{"formula": "FeSi-type ruthenium monosilicide", "case": "under uniaxial strain of +3% in the [111] direction, other dimensions fixed", "xc": "PBE", "mean distance to the nearest neighbour [Å]": 2.402, "shortest distance from Ru to its first shell of neighbours [Å]": 2.393, "longest distance from Ru to its first shell of neighbours [Å]": 2.974}
{"formula": "HfSi2N4", "sg": "P2_1/m, #11", "xc": "PET-OMat-S (machine-learned potential)", "volume [Å³/atom]": 12.5}
{"formula": "Th2BiPTe2", "sg": "P-4m2, #115", "xc": "SevenNet-0 (machine-learned potential)", "remark": "without LO-TO splitting", "highest zone-center phonon frequency [cm-1]": 187}
{"formula": "TaSi3C2Ge2", "sg": "P3m1, #156", "xc": "GFN1-xTB (tight binding)", "lowest optical phonon at the zone centre (negative if imaginary) [cm⁻¹]": 26.06}
{"formula": "Sr6N2BiP", "sg": "Fm-3m, #225", "xc": "PET-OMAD-S (machine-learned potential)", "formation energy [eV/atom]": -0.90}
{"formula": "HfSc2Fe", "sg": "P4/mmm", "xc": "WC", "density of states within about 0.2 eV of the Fermi level [states/eV per atom]": 1.015, "mean Fermi velocity [10⁵ m/s]": 2.646}
{"formula": "Pt2PdRuSi4", "sg": "Pm, #6", "xc": "revPBE", "density of states within about 0.2 eV of the Fermi level [states/eV per atom]": 0.369}
{"formula": "Li4SiCO6", "sg": "C2", "xc": "MACE-MPA-0 (machine-learned potential)", "volume [Å³/atom]": 10.6}